Formula & Symmetry & System & Theory & Remark & Excess energy per unit surface area vs. the bulk and free H$_{2}$ molecules [J/m^2] \\
\hline
SnGe2 & Imma & (100) surface, 8.4 Å film, hydrogen-capped & HSE06 hybrid DFT & doubtful: it includes the strain energy of another functional's geometry & 0.270 \\